DFT results

W2RhPt5 [Amm2, orthorhombic]
functional: r²SCAN
computed band gap with spin-orbit coupling: 0.00 eV

ZrCoPt2 [I4/mmm]
functional: r²SCAN
computed band gap with spin-orbit coupling: 0.00 eV